Pd3SrZn2 (space group P-3m1) / r²SCAN / volume 19 Å^3/atom